Simulation summary

[r2SCAN] Cd6S2Se3Te in Cm: E_f = -0.73 eV per atom
[SevenNet-0 (machine-learned potential)] AgCuHgSnSe4 in Aem2: E_f = -0.23 eV per atom
[RPA@PBEsol] Mn2FeSi in I4/mmm (remark: doubtful: it includes the strain energy of another functional's geometry): E_f = -0.24 eV per atom
[HSE06] CoPd4Ni2Fe in P4mm (remark: doubtful: it includes the strain energy of another functional's geometry): E_f = -0.22 eV per atom
[MACE-MPA-0 (machine-learned potential)] Nb3Ru in P4/mmm: E_f = -0.21 eV per atom
[PBEsol] Ni3Cd in Pmm2: E_f = 0.16 eV per atom
[LDA] Cu2Te in C2/m: E_f = -0.03 eV per atom [expt.: Cu2Te (phase not stated): formation enthalpy -10 kcal/mol (298 K)]
[MACE-MPA-0 (machine-learned potential)] Ta2RuCo3Ni2 in Cmmm: E_f = -0.28 eV per atom
[PBEsol] La4Au3Zn in Pmm2: E_f = -0.64 eV per atom
[r2SCAN] Cu2ZnSiS3Te in Amm2, Cm order with 42% unlike pairs (remark: doubtful: it includes the strain energy of another functional's geometry): E_f = -0.52 eV per atom
[LDA] Hf3S4Te2 in P-3m1 (remark: doubtful: it includes the strain energy of another functional's geometry): E_f = -1.39 eV per atom
[MS-PBEl] C8H6Cl2N2 in Pca21 (remark: doubtful: it includes the strain energy of another functional's geometry): E_f = -0.07 eV per atom
[SCAN] Pd6Ag2B in Fm-3m (remark: doubtful: it includes the strain energy of another functional's geometry): E_f = -0.20 eV per atom
[PET-OMat-S (machine-learned potential)] Sc5SnTe4 in I4/m: E_f = -1.03 eV per atom
[r2SCAN] Ti2RuNi2Si5 in I4mm, I4mm order with 69% unlike pairs: E_f = -0.41 eV per atom
[LDA] BaHfS3 in R-3 (remark: doubtful: it includes the strain energy of another functional's geometry): E_f = -1.93 eV per atom
[OFR2] Pb2IrO4 in I4/mmm: E_f = -0.88 eV per atom
[r2SCAN] Lu3SiN in Cmcm (remark: doubtful: it includes the strain energy of another functional's geometry): E_f = -1.13 eV per atom
[BEEF-vdW] Rb2GeSb2 in Ibam: E_f = -0.33 eV per atom
[SOGGA] Pb3SnS4 in C2/c: E_f = -0.51 eV per atom
[r2SCAN] H4MnNBr3 in P63 (remark: not the ground state): E_f = -0.87 eV per atom
[SevenNet-0 (machine-learned potential)] Ca3STe2 in P-3m1: E_f = -1.79 eV per atom
[HSE06] NbCo4Pt in F-43m (remark: doubtful: it includes the strain energy of another functional's geometry): E_f = -0.23 eV per atom
[PBEsol] KMn2F7 in Cmmm: E_f = -2.46 eV per atom